* Th2Ni2Pd (P4/mbm), (210) surface, no spin: r2SCAN E_surf 1.43 J m⁻²
* TaCo2B2 (110) surface (I4/mmm), spin-restricted: r2SCAN E_surf 3.40 J m⁻²
* Ti10Sn3Sb3 (0001) surface (P-62m): r2SCAN E_surf 1.20 J m⁻²
* cubic CuTi2S4 (310) surface: r2SCAN E_surf 0.69 J m⁻²
* GdAsO3 (P21/c), (11-1) surface: r2SCAN (remark: perhaps lowered by a distortion) E_surf 0.85 J m⁻²
* La2ZnSb4 (110) surface (P-4m2): r2SCAN+rVV10 E_surf 0.83 J m⁻²
* CdZnTe2 (110) surface (I-42d): r2SCAN+rVV10 E_surf 0.40 J m⁻²
* TaV5C3 (001) surface (C2/m): r2SCAN E_surf 2.82 J m⁻²
* LuBi(BO3)2 (10-14) surface (R-3): r2SCAN E_surf 0.64 J m⁻²
* WIr2 (210) surface (Pnma): r2SCAN E_surf 3.37 J m⁻²
* chalcopyrite-type CuPN2 (101) surface: r2SCAN+rVV10 (remark: may be polar) E_surf 2.04 J m⁻²
* Ti3CuGa2 (151) surface (Cmmm): r2SCAN E_surf 1.83 J m⁻²
* Ir4CuGa3 (116) surface (I4/mmm): r2SCAN E_surf 1.94 J m⁻²
* Ta3NiB3 (Cmcm), (113) surface, no spin: r2SCAN E_surf 3.41 J m⁻²
* P2Br4 (10-1) surface (P-1): r2SCAN+D4 E_surf 0.10 J m⁻²
* Ba2CaWO6 (001) surface (I4/m): r2SCAN E_surf 1.08 J m⁻²
* antiperovskite Y3TlC (310) surface (Pm-3m): r2SCAN E_surf 1.49 J m⁻²
* Cs3AsS4 (110) surface (I-43m): r2SCAN E_surf 0.18 J m⁻²
* Ti2NbC3 (Pnma), (102) surface: r2SCAN E_surf 1.93 J m⁻²
* Co3Ni (P63/mmc), (0001) surface: r2SCAN E_surf 2.35 J m⁻²
* SnI2Cl2 (20-3) surface (C2/c): r2SCAN+rVV10 E_surf 0.11 J m⁻²
* Si2BP (112) surface (I-42d): r2SCAN+rVV10 E_surf 1.83 J m⁻²
* Hf3ZrC2 (0001) surface (R-3m): r2SCAN E_surf 2.43 J m⁻²
* Tl2S3 (010) surface (Cmc2_1): r2SCAN+rVV10 E_surf 0.26 J m⁻²